First-principles data

HfZr2TiN4 (P2/m, #10) by DFT (r2SCAN) -> states at Fermi level with spin-orbit coupling 0.35 per eV per atom, cohesive energy with spin-orbit coupling 7.02 eV/atom
CuAu4 (C2/m) by DFT (r2SCAN) -> states at Fermi level with spin-orbit coupling 0.27 per eV per atom
Hf3Nb2Ga3 (P6_3/mcm, #193) by DFT (r2SCAN) -> states at Fermi level with spin-orbit coupling 0.37 per eV per atom
Zr3Pt2 (P4/mbm) by DFT (r2SCAN) -> states at Fermi level with spin-orbit coupling 1.02 per eV per atom, cohesive energy with spin-orbit coupling 6.33 eV/atom
BaPtGe3 (I4mm, #107) by DFT (r2SCAN) -> states at Fermi level with spin-orbit coupling 0.30 per eV per atom
Ba5Ti4TaO15 (Cmmm, #65) by r²SCAN+U -> states at Fermi level with spin-orbit coupling 0.10 per eV per atom
Ca3IrAl3Ge2 (P-62m) by DFT (r2SCAN) -> states at Fermi level with spin-orbit coupling 0.66 per eV per atom
Ca2PtCuAl4 (Amm2, #38) by DFT (r2SCAN) -> states at Fermi level with spin-orbit coupling 0.39 per eV per atom, cohesive energy with spin-orbit coupling 4.09 eV/atom